First-principles data

When Zn2SnSe4 in I-4 is calculated with DD-RSH-CAM with spin-orbit coupling, the computed excess of the least direct gap over the band gap by DD-RSH-CAM is 0.00 eV.
We ran DD-RSH-CAM with spin-orbit coupling on LiCaAs in Pnma and found that its computed excess of the least direct gap over the band gap by DD-RSH-CAM is 0.00 eV.